Computed values

When a silver dopant on a silicon site in β-silicon nitride (spin state with total moment 1 μB for defect charge -2 and 0 μB for defect charge -3) is calculated with r²SCAN (remark: from an extrapolated curve; such barriers missed their lab check, and real ones can be far lower), the classical hole trapping barrier from configuration-coordinate potential energy curves, defect charge -3 before capture is 1.91 eV.
We ran r²SCAN on a sulfur dopant on an oxygen site in baddeleyite-type hafnia (at the O site with 3 Hf neighbors (average distance 2.08 Å), spin moment 0 μB in the +2 charge state and 1 μB in the +1 charge state) (remark: it has rearranged away from the named sites; one charge is never the lowest (negative U); from an extrapolated curve; such barriers missed their lab check, and real ones can be far lower) and found that its classical e⁻ capture barrier (CCD curve crossing, q$_{initial}$ = +2) is 0.15 eV.
When the hydrogen-lithium pair (H$_{i}$–Li$_{Ga}$) in wurtzite gallium(III) nitride (spin state with total moment 1 μB for defect charge 0 and 0 μB for defect charge -1) is calculated with DD-r2SCAN (remark: such barriers missed their lab check, and real ones can be far lower), the classical e⁻ capture barrier (CCD curve crossing, q$_{initial}$ = 0) is 1.38 eV.
When the hydrogen-carbon pair (H$_{i}$–C$_{Si}$) in 4H-silicon carbide [P6$_{3}$mc, No. 186] (Si_k site, net magnetic moment 1 μB when the charge is 0 and 0 μB when it is -1) is calculated with HISS (remark: such barriers missed their lab check, and real ones can be far lower), the classical e⁻ capture barrier (CCD curve crossing, q$_{initial}$ = 0) is 0.04 eV, the Marcus activation energy for electron capture by the defect in charge state 0 is 0.00 eV and the Marcus barrier for hole capture in charge state -1 is 1.71 eV.